Simulation summary

formula & symmetry & case & functional & remark & result & expt. \\
\hline
Li₅TiNAs₂ & P4/mmm & - & GGA-PBEsol & - & lattice parameter a 5.496 Å; unit-cell parameter c 3.987 Å & - \\
MoGeSi & Pmn2₁ & - & LDA & - & mean density of states in a window of roughly ±0.4 eV centred on E_F 0.123 states/eV per atom & - \\
Ti₂NbTa₂C₅ & R3m & Hf replacing Ta (site 2 of 2), dopant: Hf, 25% & GGA-PBEsol & - & mean density of states in a window of roughly ±0.4 eV centred on E_F 0.285 states/eV per atom & - \\
Si₂CGe & R3m & (112̄0) surface plane, 6.7 Å thick layer & GGA-PBEsol & doubtful: the cells may differ in a second way, such as a distortion that only some of them made, so their differences needn't come from the stated change & E_surf 0.75 J/m2 & - \\
Zr₄CP₄ & I4/mmm & (100) surface plane, 9.2 Å thick layer & GGA-PBEsol & - & E_surf 0.86 J/m2 & - \\
CuO & - & (101) film, around 8 angstroms thick, outermost oxygen swapped out for sulfur & LDA & - & workfunction 5.44 eV & - \\
TiMoTe₄ & C2/m & - & PET-MAD-S 1.6 (machine-learned potential) & doubtful: it includes the strain energy of another functional's geometry & formation energy from the elements -0.51 eV per atom & - \\
ferroelectric orthorhombic ZrO₂ & - & (100) surface plane, 10.6 Å thick layer & MACE-MPA-0 (machine-learned potential) & doubtful: the cells may differ in a second way, such as a distortion that only some of them made, so their differences needn't come from the stated change & E_surf 1.03 J/m2 & ZrO2 (phase not stated): mean surface energy = 0.6 J/m² \\
Nb₃AlCN₃ & Pmm2 & P replacing C, sublattice concentration 1/4 & optB88-vdW & - & mean density of states in a window of roughly ±0.4 eV centred on E_F 0.347 states/eV per atom & - \\
ScZnAlO4 & R3m & (11-20) surface, 4.8 Å film & GGA-PBEsol & - & mean nearest-neighbor separation 1.870 Å; film thickness measured between the outermost atomic centers 3.425 Å; shortest nearest-neighbor distance 1.776 Å & - \\
GeSiO₄ & P4̄2₁m & (001) surface plane, 11.1 Å thick layer & LDA & - & E_surf 2.87 J/m2 & - \\
B2 HfRu & - & - & r²SCAN & - & mean density of states in a window of roughly ±0.2 eV centred on E_F 0.190 states/eV per atom; Fermi-surface average of v_F 7.986 10⁵ m/s & - \\